Computed values

## Cd<sub>7</sub>S<sub>5</sub>Te<sub>2</sub> [R3m, no. 160], neutral Cd vacancy (VCd) (site 2 of 7), 42-atom cell, from the pure elements
PBE+D3(BJ) results
remark: doubtful: it includes the strain energy of another functional's geometry
defect formation energy: 2.42 eV

## Hf<sub>2</sub>ZrCN<sub>2</sub> [I4/mmm, no. 139], neutral N vacancy (VN), 30-atom cell, from the pure elements
SevenNet-0 (machine-learned potential) results
defect formation energy: 3.59 eV

## silicon carbide [R3m, no. 160], neutral interstitial Li atom (Li<sub>i</sub>), under +2% of biaxial strain in the (111) plane, 54-atom cell, C-rich
LDA results
remark: doubtful: it includes the strain energy of another functional's geometry
defect formation energy: 0.96 eV

## Na<sub>2</sub>NiTiO<sub>4</sub> [P2/m, no. 10], neutral Na vacancy (VNa) (site 1 of 2), 32-atom cell, from the pure elements
PBE results
remark: doubtful: the cell's symmetry or starting geometry may have kept it from a lower structure
defect formation energy: 1.97 eV

## MoSiC<sub>2</sub> [P6<sub>3</sub>mc, no. 186], neutral C self-interstitial (C<sub>i</sub>), 32-atom cell, from the pure elements
r2SCAN results
remark: doubtful: it includes the strain energy of another functional's geometry
defect formation energy: 1.89 eV

## copper gallium sulfide [R-3m, no. 166], neutral Ga vacancy (VGa), 28-atom cell, from the pure elements
LDA results
remark: doubtful: it includes the strain energy of another functional's geometry
defect formation energy: 1.58 eV

## PbMg<sub>2</sub>S<sub>3</sub>O<sub>12</sub> [P6<sub>3</sub>/m, no. 176], neutral interstitial H atom (H<sub>i</sub>), 36-atom cell, from the pure elements
SCAN results
remark: doubtful: it includes the strain energy of another functional's geometry
defect formation energy: 2.38 eV

## PbCdI4 [R-3m], Vac(I)^0 center (next to 3 Cd), 24 atoms per supercell, pure elements as reference
LDA results
remark: doubtful: it includes the strain energy of another functional's geometry
defect formation energy: 2.96 eV

## Na2CuF4 [P21/c], neutral O interstitial, 28-atom cell, from the pure elements
SevenNet-0 (machine-learned potential) results
defect formation energy: 1.55 eV

## Ag2NiSn [P4/nmm], neutral Ag vacancy (13-fold site), 32-atom cell, from the pure elements
PBEsol results
defect formation energy: 0.61 eV

## ordered GaP<sub>0.25</sub>As<sub>0.25</sub>Sb<sub>0.5</sub> [P3m1, no. 156], neutral Ga-on-P antisite defect (GaP), 32-atom cell, from the pure elements
PBE results
remark: doubtful: it includes the strain energy of another functional's geometry
defect formation energy: 1.55 eV

## ZrTiN2 [P4/mmm], neutral N vacancy (next to 2 Ti and 4 Zr), 32-atom cell, from the pure elements
SevenNet-l3i5 (machine-learned potential) results
defect formation energy: 3.00 eV

## Ga<sub>2</sub>AsBi [C222, no. 21], neutral Bi vacancy (VBi), under -1.5% of biaxial strain in the (110) plane (on the ordered crystal's own axes), 32-atom cell, from the pure elements
PBE+D3 results
remark: doubtful: it includes the strain energy of another functional's geometry
defect formation energy: 1.26 eV

## ordered ZrSnS<sub>3.5</sub>Se<sub>0.5</sub> [Cm, no. 8], neutral S vacancy (VS) (site 3 of 5), 24-atom cell, from the pure elements
optB86b-vdW results
remark: doubtful: it includes the strain energy of another functional's geometry
defect formation energy: 1.48 eV

## B1 rubidium bromide, neutral Rb vacancy (VRb), 32-atom cell, Br-rich
PBE results
remark: doubtful
defect formation energy: 1.02 eV

## Ti<sub>3</sub>MnO<sub>8</sub> [P6<sub>3</sub>mc, no. 186], neutral Mn-on-Ti antisite defect (MnTi), 24-atom cell, from the pure elements
PW91 results
remark: doubtful: it includes the strain energy of another functional's geometry
defect formation energy: 4.13 eV

## ordered In<sub>0.5</sub>Ga<sub>0.5</sub>N [R3m, no. 160], neutral N vacancy (VN) (next to 3 Ga and 1 In), 28-atom cell, from the pure elements
PBEsol+D3(BJ) results
remark: doubtful: it includes the strain energy of another functional's geometry
defect formation energy: 2.61 eV

## ordered Bi<sub>2</sub>PTe<sub>2.5</sub>Se<sub>0.5</sub> [P3m1, no. 156], neutral Bi vacancy (VBi) (site 1 of 4), 36-atom cell, from the pure elements
PW91 results
defect formation energy: 1.59 eV

## MoTaTe4 [P-6m2], neutral Mo-on-Ta antisite, 24-atom cell, from the pure elements
revPBE results
remark: doubtful: it includes the strain energy of another functional's geometry
defect formation energy: 0.03 eV

## ThHf<sub>2</sub>O<sub>6</sub> [P-31m, no. 162], neutral Hf self-interstitial (Hf<sub>i</sub>), 27-atom cell, from the pure elements
MACE-MPA-0 (machine-learned potential) results
defect formation energy: 4.02 eV

## Cs<sub>3</sub>La<sub>3</sub>Si<sub>2</sub>I<sub>4</sub> [Cc, no. 9], neutral I vacancy (VI) (site 2 of 4), 24-atom cell, from the pure elements
AM05 results
remark: doubtful: it includes the strain energy of another functional's geometry
defect formation energy: 4.23 eV

## HgZn<sub>5</sub>Se<sub>6</sub> [Pm, no. 6], neutral Se vacancy (VSe) (site 2 of 6), 24-atom cell, from the pure elements
LDA results
remark: doubtful: it includes the strain energy of another functional's geometry
defect formation energy: 4.14 eV

## δ-titanium hydride [Fm-3m, no. 225], neutral Ti vacancy (VTi), 48-atom cell, Ti-rich
r2SCAN results
defect formation energy: 2.20 eV

## Ga4AlSb5 [Cm], neutral Sb vacancy (site 3 of 5), 30-atom cell, from the pure elements
PBEsol+D3 results
remark: doubtful: it includes the strain energy of another functional's geometry
defect formation energy: 3.10 eV